gas-phase reaction e + CH2ClBr → CH2Br + Cl⁺ + 2e by CCSD(T)//ωB97X-D3(BJ) → thermochemical threshold at 0 K 16.24 eV
gas-phase dissociative electron attachment e⁻ + n-C5H12 → CH3CH2CH2CH2CH2 + H⁻, parent molecule: pentane by B2GP-PLYP-D3(BJ)//ωB97X-D3(BJ) (remark: not checked against measurements) → thermochemical threshold at 0 K 3.71 eV
the gas-phase ion-pair formation e⁻ + AsBr3 → AsBr2⁺ + Br⁻ + e⁻ by CCSD(T)//ωB97X-D3(BJ) (remark: not checked against measurements) → thermochemical threshold at 0 K 7.60 eV
the gas-phase dissociative electron attachment e⁻ + MoCl(NH2) → MoCl + NH2⁻ by r²SCAN-D4//ωB97X-D3(BJ) (remark: not checked against measurements) → thermochemical threshold at 0 K 2.76 eV